DFT results

With rMS-RPBEl, we obtain for TiV3CN3 [No. 221] a formation enthalpy of -0.94 eV per atom. Calculations on full-Heusler YPd2Sn (external pressure of 7.5 GPa) with HSEsol yield a DOS within ~0.2 eV of E_F of 0.391 states/eV per atom and a Fermi-surface average of v_F of 6.220 10⁵ m/s. With r²SCAN+SOC, we obtain for intermetallic PtPd2Cd [No. 123] a DOS within ~0.2 eV of E_F of 0.809 states/eV per atom and a Fermi-surface average of v_F of 3.778 10⁵ m/s. With r²SCAN+rVV10, we obtain for intermetallic Sc2TiZn [No. 123] (remark: doubtful: it includes the strain energy of another functional's geometry) a formation enthalpy of -0.14 eV per atom.